DFT results

When NaSi$_{2}$BO$_{6}$ (C2, monoclinic) is calculated with r2SCAN, the density is 3.55 g/cm³, the energy above competing phases is 158 meV/atom and the cohesive energy is 6.02 eV/atom.

When Hg$_{3}$ZnCl$_{4}$ (P$\bar{1}$, triclinic) is calculated with r2SCAN+D4, the density is 6.39 g/cm³ and the energy above competing phases is 23 meV/atom.